Computed values

formula, symmetry, case, method, remark, result
gas-phase addition reaction of WOF4 with BH3 giving WH(BH2O)F4, -, -, PW6B95-D3(BJ)//ωB97X-D3(BJ), not checked against measurements, "TS enthalpy at 298 K relative to separated reactants (singlet pathway, step 2 of 2) -6.4 kJ mol⁻¹"
amorphous SiO2 surface with an OH density of 4.1 nm⁻², -, "MoO2Cl2 adsorbed on a full inhibitor layer of 1,2,4-triazole (bound by triazole + OH* → C2H2N3* + H2O; 3.4 per nm²), 1.45 nm² cell", transition-state theory on ωB97M-V//r2SCAN+rVV10, not checked against measurements; one patch of a glass that a learned potential made; the slab has a lower form; with estimated vibrations, "activation energy of non-dissociative desorption at 400 °C (Arrhenius) 0.92 eV; lg(k_des/s⁻¹), molecular desorption, T = 250 °C 8.4; lg(k_des/s⁻¹), molecular desorption, T = 400 °C 10.4; lg(k_des/s⁻¹), molecular desorption, T = 550 °C 11.7"
scission of the In-N bond in [In(OH)3-NH2]⁻ (a model cluster for InN in alkaline media) by OH⁻ in aqueous solution, -, "3 further explicit waters, etchant at 1 mol/L, hydrolysis", DLPNO-CCSD(T)/CBS//B3LYP-D4 plus ωB97M-V/SMD solvation, "this method missed its lab check; continuum solvation is poor at so high a charge; the metal has fewer neighbors than in many solids, so may react far more easily than its film; the metal may hold too few waters; ωB97M-V's barriers on metals are below measured ones", Δ‡G at 25 °C (greatest increase from the reactants or any preceding local minimum) 20.2 kJ mol⁻¹; log10 of the reaction rate per bond in 1/s from the Eyring equation at 25 °C with 1 M etchant 9.3
Ir(111)-(2×2) with 0.25 ML of O in fcc sites, -, "C atom (bonded to 3 F and C) of intact adsorbed CF3COOH, coverage 0.98 per nm²", r2SCAN ΔSCF on r2SCAN+rVV10 geometries, "not checked against measurements; at best metastable, as a reacted form is lower; a bond of the surface opens", "C 1s core-electron binding energy shift (ΔCEBE) from C attached to 3 F and another C in an isolated CF3COOH molecule, with the adsorbate-free slab's work function added -2.36 eV; initial-state contribution to the C 1s core-level shift relative to C bonded to 3 F and C in gas-phase CF3COOH (work function of the adsorbate-free surface added) -0.35 eV; final-state part of ΔBE(C 1s) vs. C bonded to 3 F and C in CF3COOH(g) (work function Φ of the adsorbate-free surface added) -2.01 eV"
a free-standing (101) film of 5 cation layers cut from non-polar orthorhombic (Pbcn) HfO2, -, "indexed on a 4.9 × 5.7 × 5.2 Å cell, bare", HSE06 on r2SCAN+rVV10 geometries, this method missed its lab check; the k-mesh can miss a band edge, ionisation energy from the bulk band edge (mean of both faces) 7.42 eV
gas-phase dissociative electron attachment e⁻ + HfMe(OMe) → HfMe⁻ + OCH3, -, -, r2SCAN-D4//ωB97X-D3(BJ), not checked against measurements, thermochemical threshold at 0 K 4.57 eV
cubic In2O3, -, "substitutional zinc impurity at the indium site (ZnIn), charge +1, spin 1, on the In site with 6 O at a mean 2.19 Å, about C2 symmetry, nucleus: In with 6 O at 2.11 to 2.25 Å, 4.36 Å from the atom with the most spin, mean of 2 alike", DD-PBE0 on HSE06 geometries, "a lower, rearranged state exists", ¹¹⁵In nuclear quadrupole coupling constant -142 MHz; atomic spin population (Voronoi partitioning) 0.000 electrons
third intermediate in the aqueous cleavage of the Si-Ge bond of SiH3-GeH3 (a cluster model of SiGe) by F⁻, -, "3 further explicit waters, etchant at 1 mol/L, associative path; at this point: with the bond broken and a new group on the center", B3LYP-D4/C-PCM, -, Si–Ge(leaving group) distance 4.929 Å
a 4-atom Zn cluster on bare α-Al2O3(0001), -, unreacted with the surface, HSE06+D3(BJ)//r2SCAN+rVV10, the same calculation in r2SCAN+rVV10 missed its lab check; the flat form isn't level, energy of the heaped or upright form less the flat-lying form -0.16 eV
NiSi (nickel silicide), Pnma, "MnP-type structure, axes b < a < c, in tension along [101], other stresses relaxed", DFT-r2SCAN, -, stiffness of the softest long-wavelength acoustic mode at a tensile strain of 3.8% 9.7 GPa
"AlN(0001), with NH2 on three in four of the top Al atoms and NH3 on the rest", -, "Al atom (bonded to 3 Cl, and to 3 N of the surface) of intact adsorbed AlCl3, coverage 1.00 per nm²", HSE06 ΔSCF on r2SCAN+rVV10 geometries, "its lab check passed, but had no case like this; the slab has an unscreened polarization field; the slab's own field lowers the top's lines by roughly 0.55 eV against the substrate's; its calibration, in a metal, may not carry over", Al 2p3/2 core-electron binding energy (CEBE) from the adsorbate-free substrate's vacuum level on a scale anchored to one measured line 77.54 eV
fcc Ni, -, "oxygen diffusing interstitially, path: the lowest for long-range travel", RPBE, a rival form or path lies close; this method missed its lab check, "activation volume for migration (positive when the barrier increases with pressure) -0.2 Å³; strain derivative of the migration barrier for biaxial strain in the (111) plane (tensile positive), minimum over orientations -96 meV/%; rate of change of the diffusion barrier with equibiaxial tensile strain in the (111) plane, highest value over orientations 36 meV/%; strain derivative of the migration barrier for uniaxial stress along [100] (tensile strain positive) 1 meV/%"
charge-compensated La/Al co-doped polar orthorhombic ZrO2 (Pca2_1) with La on 3.12% and Al on 3.12% of cation sites and vacancies on 1.56% of O sites, -, "stress-free, one quasi-random Zr30LaAlO63 cell", DFT (LDA), not checked against measurements, lattice constant a 5.212 Å; b-axis length 5.004 Å; cell length c 5.046 Å
"first transition state for Si-N bond breaking in aqueous etching of SiCN (cluster model Si(NH2)3-NHCH3, H2O attack assisted by H3PO4)", -, "3 further explicit waters, etchant at 1 mol/L, associative path; at this point: Si-O forms", B3LYP-D4/C-PCM, -, Si–N(leaving group) distance 1.897 Å; magnitude of the imaginary frequency ν‡ 126 cm-1; internuclear distance of the nascent Si–O bond 2.409 Å; attack angle relative to the bond to the leaving group 167 deg
Al vacancy on Al-terminated D023 Al3Zr(103), -, "ideal cut, lowest-energy termination", RPBE, the same calculation in r2SCAN missed its lab check on pure metals' adatoms; this ideal face wouldn't be stable in equilibrium, migration energy barrier in the [010] direction 0.68 eV; energy barrier to migration at right angles to [010] 1.33 eV
Al substituting for Ni at the Σ3 (112)[1-10] symmetric tilt grain boundary in CsCl-type NiAl, -, 2.49 solute atoms per nm², LAK + Landauer transport, the same calculation in r2SCAN missed its lab check on pure metals' clean boundaries; may not be converged, ΔRA relative to the clean boundary 0.069 fΩ m²; specific resistance 0.375 fΩ m²; 1 − T̄ (T̄ = mean electron transmission probability) 28.2 %; G/A (Landauer) 0.7512 ×10¹⁵ S/m²